Computed values

Calculations on CoGe$_2$LaNi [No. 119] with r²SCAN yield a 5d orbital population per La atom (occupied states) of 2.3, a centroid of the occupied La 5d PDOS (E$_F$ = 0) of -2.66 eV, a 4f orbital population per La atom (occupied states) of 0.2, a centroid of the occupied La 4f PDOS (E$_F$ = 0) of -1.91 eV, a 3d orbital population per Co atom (occupied states) of 7.8 and a centroid of the occupied Co 3d PDOS (E$_F$ = 0) of -2.13 eV.
With r²SCAN+rVV10, we obtain for SeSiTa [No. 129] a 5d orbital population per Ta atom (occupied states) of 4.1, a centroid of the occupied Ta 5d PDOS (E$_F$ = 0) of -3.59 eV, a 3p orbital population per Si atom (occupied states) of 2.8, a 4p orbital population per Se atom (occupied states) of 4.4 and a centroid of the occupied Se 4p PDOS (E$_F$ = 0) of -4.31 eV.
Calculations on Mn$_3$Zr$_2$ [No. 43] with r²SCAN yield a 4d orbital population per Zr atom (occupied states) of 3.2, a centroid of the occupied Zr 4d PDOS (E$_F$ = 0) of -1.86 eV, a 3d orbital population per Mn atom (occupied states) of 5.7 and a centroid of the occupied Mn 3d PDOS (E$_F$ = 0) of -2.65 eV.
Calculations on AtFrO$_6$Sr$_2$ [No. 146] with r²SCAN yield a 6p orbital population per At atom (occupied states) of 1.5, an occupied At 6p band center relative to the valence band maximum of -4.74 eV, a 2p orbital population per O atom (occupied states) of 5.1 and an occupied O 2p band center relative to the valence band maximum of -1.41 eV.
With r²SCAN, we obtain for Ca5Ga6 [Cmmm] a 4s orbital population per Ga atom (occupied states) of 1.3, a centroid of the occupied Ga 4s PDOS (E$_F$ = 0) of -6.14 eV, a 4p orbital population per Ga atom (occupied states) of 2.8 and a centroid of the occupied Ga 4p PDOS (E$_F$ = 0) of -1.84 eV.
Calculations on O$_{12}$Ra$_4$ReScW [No. 160] with r²SCAN yield a 3d orbital population per Sc atom (occupied states) of 1.2, an occupied Sc 3d band center relative to the valence band maximum of -2.17 eV, a 5d orbital population per W atom (occupied states) of 3.1, an occupied W 5d band center relative to the valence band maximum of -3.69 eV, a 5d orbital population per Re atom (occupied states) of 3.8 and an occupied Re 5d band center relative to the valence band maximum of -4.85 eV.
Calculations on CuLa$_3$Zn [No. 63] with r²SCAN yield a 5d orbital population per La atom (occupied states) of 2.4, a centroid of the occupied La 5d PDOS (E$_F$ = 0) of -1.42 eV, a 4f orbital population per La atom (occupied states) of 0.1, a centroid of the occupied La 4f PDOS (E$_F$ = 0) of -1.02 eV, a 3d orbital population per Cu atom (occupied states) of 9.7 and a centroid of the occupied Cu 3d PDOS (E$_F$ = 0) of -2.88 eV.
Calculations on monoclinic F$_6$FeNa$_3$ with r²SCAN+U yield a 3d orbital population per Fe atom (occupied states) of 5.5, an occupied Fe 3d band center relative to the valence band maximum of -4.92 eV, a 2p orbital population per F atom (occupied states) of 5.7 and an occupied F 2p band center relative to the valence band maximum of -1.94 eV.
Calculations on AlPt$_2$YZn [No. 119] with r²SCAN yield a 4d orbital population per Y atom (occupied states) of 1.9, a centroid of the occupied Y 4d PDOS (E$_F$ = 0) of -3.01 eV, a 5d orbital population per Pt atom (occupied states) of 9.1, a centroid of the occupied Pt 5d PDOS (E$_F$ = 0) of -3.76 eV, a 3d orbital population per Zn atom (occupied states) of 10 and a centroid of the occupied Zn 3d PDOS (E$_F$ = 0) of -7.52 eV.
With r²SCAN+rVV10, we obtain for RbSc$_5$Se$_8$ [No. 12] a 4p orbital population per Rb atom (occupied states) of 6.0, an occupied Rb 4p band center relative to the valence band maximum of -10.99 eV, a 3d orbital population per Sc atom (occupied states) of 1.6, a 4p orbital population per Se atom (occupied states) of 4.8 and an occupied Se 4p band center relative to the valence band maximum of -2.20 eV.
With r²SCAN+rVV10, we obtain for Li2Y2PaSe6 [C2/m] a 4d orbital population per Y atom (occupied states) of 1.8, a 6d orbital population per Pa atom (occupied states) of 2.4, a 5f orbital population per Pa atom (occupied states) of 1.8, an occupied Pa 5f band center relative to the valence band maximum of -1.08 eV, a 4p orbital population per Se atom (occupied states) of 4.7 and an occupied Se 4p band center relative to the valence band maximum of -3.22 eV.
With r²SCAN+rVV10, we obtain for Ba$_{12}$Pd$_5$Rh [No. 12] a 5p orbital population per Ba atom (occupied states) of 6.0, a centroid of the occupied Ba 5p PDOS (E$_F$ = 0) of -14.12 eV, a 4d orbital population per Rh atom (occupied states) of 9.1, a centroid of the occupied Rh 4d PDOS (E$_F$ = 0) of -1.73 eV, a 4d orbital population per Pd atom (occupied states) of 9.7 and a centroid of the occupied Pd 4d PDOS (E$_F$ = 0) of -2.88 eV.
Calculations on CuRbTe$_3$V [No. 11] with r²SCAN+rVV10 yield a 5s orbital population per Te atom (occupied states) of 1.8, an occupied Te 5s band center relative to the valence band maximum of -11.00 eV, a 5p orbital population per Te atom (occupied states) of 4.7 and an occupied Te 5p band center relative to the valence band maximum of -2.53 eV.
With r²SCAN+rVV10, we obtain for La$_4$N$_2$Te$_3$ [No. 62] a 5d orbital population per La atom (occupied states) of 1.7, an occupied La 5d band center relative to the valence band maximum of -2.73 eV, a 4f orbital population per La atom (occupied states) of 0.2, an occupied La 4f band center relative to the valence band maximum of -1.81 eV, a 2p orbital population per N atom (occupied states) of 3.8 and an occupied N 2p band center relative to the valence band maximum of -2.15 eV.
Calculations on CdCu$_2$GeS$_2$Te$_2$ [No. 42] with r²SCAN yield a 4p orbital population per Ge atom (occupied states) of 2.3, a 5s orbital population per Te atom (occupied states) of 1.8, an occupied Te 5s band center relative to the valence band maximum of -11.69 eV, a 5p orbital population per Te atom (occupied states) of 4.6, an occupied Te 5p band center relative to the valence band maximum of -3.16 eV and a 3p orbital population per S atom (occupied states) of 4.8.
With r²SCAN+rVV10, we obtain for C$_8$H$_6$Cl$_4$CuN$_4$ [No. 14] a 3d orbital population per Cu atom (occupied states) of 9.3, an occupied Cu 3d band center relative to the valence band maximum of -2.17 eV, a 2p orbital population per C atom (occupied states) of 2.4, an occupied C 2p band center relative to the valence band maximum of -5.83 eV, a 2p orbital population per N atom (occupied states) of 3.4 and an occupied N 2p band center relative to the valence band maximum of -5.00 eV.
With r²SCAN+rVV10, we obtain for Bi$_3$O$_2$Sr$_6$ [No. 139] a 6s orbital population per Bi atom (occupied states) of 1.8, a centroid of the occupied Bi 6s PDOS (E$_F$ = 0) of -9.51 eV, a 6p orbital population per Bi atom (occupied states) of 4.8, a centroid of the occupied Bi 6p PDOS (E$_F$ = 0) of -0.82 eV, a 2p orbital population per O atom (occupied states) of 5.4 and a centroid of the occupied O 2p PDOS (E$_F$ = 0) of -2.49 eV.
With r²SCAN+U, we obtain for MoO$_6$PaPb$_2$ [No. 12] a 5f orbital population per Pa atom (occupied states) of 1.6, an occupied Pa 5f band center relative to the valence band maximum of -3.21 eV, a 4d orbital population per Mo atom (occupied states) of 4.0, an occupied Mo 4d band center relative to the valence band maximum of -2.71 eV, a 2p orbital population per O atom (occupied states) of 4.8 and an occupied O 2p band center relative to the valence band maximum of -3.58 eV.
With r²SCAN, we obtain for Y2MgZn3Ga4 [P-4m2] a 4p orbital population per Ga atom (occupied states) of 2.9 and a centroid of the occupied Ga 4p PDOS (E$_F$ = 0) of -2.84 eV.
With r²SCAN, we obtain for AlFeMnRh [No. 115] a 3p orbital population per Al atom (occupied states) of 2.5 and a centroid of the occupied Al 3p PDOS (E$_F$ = 0) of -3.72 eV.
With r²SCAN, we obtain for Ag$_2$Ga [No. 63] a 4d orbital population per Ag atom (occupied states) of 9.8, a centroid of the occupied Ag 4d PDOS (E$_F$ = 0) of -5.13 eV, a 4s orbital population per Ga atom (occupied states) of 1.4, a centroid of the occupied Ga 4s PDOS (E$_F$ = 0) of -6.20 eV, a 4p orbital population per Ga atom (occupied states) of 2.5 and a centroid of the occupied Ga 4p PDOS (E$_F$ = 0) of -3.55 eV.
Calculations on C$_{10}$H$_{18}$AuClCuN$_4$O$_4$ [No. 20] with r²SCAN+rVV10 yield a 5d orbital population per Au atom (occupied states) of 9.5, an occupied Au 5d band center relative to the valence band maximum of -2.92 eV, a 2p orbital population per C atom (occupied states) of 2.9, an occupied C 2p band center relative to the valence band maximum of -4.77 eV, a 2p orbital population per O atom (occupied states) of 4.7 and an occupied O 2p band center relative to the valence band maximum of -4.11 eV.
With r²SCAN, we obtain for CaHfZn$_{17}$ [No. 160] a 5d orbital population per Hf atom (occupied states) of 3.9, a centroid of the occupied Hf 5d PDOS (E$_F$ = 0) of -2.03 eV, a 3d orbital population per Zn atom (occupied states) of 10 and a centroid of the occupied Zn 3d PDOS (E$_F$ = 0) of -7.88 eV.
With r²SCAN, we obtain for HfMnRh$_2$ [No. 225] a 5d orbital population per Hf atom (occupied states) of 2.9, a centroid of the occupied Hf 5d PDOS (E$_F$ = 0) of -3.50 eV, a 3d orbital population per Mn atom (occupied states) of 5.4, a centroid of the occupied Mn 3d PDOS (E$_F$ = 0) of -3.41 eV, a 4d orbital population per Rh atom (occupied states) of 8.4 and a centroid of the occupied Rh 4d PDOS (E$_F$ = 0) of -3.29 eV.
With r²SCAN, we obtain for Bi$_2$RhTi$_4$ [No. 140] a 6p orbital population per Bi atom (occupied states) of 3.8 and a centroid of the occupied Bi 6p PDOS (E$_F$ = 0) of -3.03 eV.
With r²SCAN, we obtain for Pt2EuLa [Amm2, #38] a 5d orbital population per La atom (occupied states) of 2.0, a centroid of the occupied La 5d PDOS (E$_F$ = 0) of -2.90 eV, a 4f orbital population per La atom (occupied states) of 0.2, a centroid of the occupied La 4f PDOS (E$_F$ = 0) of -2.51 eV, a 5d orbital population per Eu atom (occupied states) of 1.6 and a centroid of the occupied Eu 5d PDOS (E$_F$ = 0) of -2.80 eV.
With r²SCAN, we obtain for O$_4$RbSbTi [No. 11] a 5p orbital population per Sb atom (occupied states) of 1.5, an occupied Sb 5p band center relative to the valence band maximum of -3.41 eV, a 2p orbital population per O atom (occupied states) of 5.0 and an occupied O 2p band center relative to the valence band maximum of -2.47 eV.
With r²SCAN+rVV10, we obtain for (NH$_4$)$_2$Zn(H$_2$P$_2$O$_7$)$_2$·2H$_2$O [No. 2] a 3p orbital population per P atom (occupied states) of 1.1, an occupied P 3p band center relative to the valence band maximum of -5.36 eV, a 2p orbital population per O atom (occupied states) of 5.0 and an occupied O 2p band center relative to the valence band maximum of -3.04 eV.
With r²SCAN+U, we obtain for Ca2MnNb2O8 [C2/c] a 3d orbital population per Mn atom (occupied states) of 5.1, an occupied Mn 3d band center relative to the valence band maximum of -2.29 eV, a 4d orbital population per Nb atom (occupied states) of 2.5, an occupied Nb 4d band center relative to the valence band maximum of -4.49 eV, a 2p orbital population per O atom (occupied states) of 5.0 and an occupied O 2p band center relative to the valence band maximum of -3.13 eV.
Calculations on S$_4$SrY$_2$ [No. 62] with r²SCAN yield a 4d orbital population per Y atom (occupied states) of 1.7, a 3p orbital population per S atom (occupied states) of 5.0 and an occupied S 3p band center relative to the valence band maximum of -1.79 eV.
Calculations on IrSb$_5$Zr$_{10}$ [No. 97] with r²SCAN yield a 5p orbital population per Sb atom (occupied states) of 3.6 and a centroid of the occupied Sb 5p PDOS (E$_F$ = 0) of -3.76 eV.
With r²SCAN, we obtain for NbSb$_2$ [No. 12] a 4d orbital population per Nb atom (occupied states) of 4.5, a centroid of the occupied Nb 4d PDOS (E$_F$ = 0) of -2.21 eV, a 5s orbital population per Sb atom (occupied states) of 1.6, a centroid of the occupied Sb 5s PDOS (E$_F$ = 0) of -9.48 eV, a 5p orbital population per Sb atom (occupied states) of 3.3 and a centroid of the occupied Sb 5p PDOS (E$_F$ = 0) of -3.15 eV.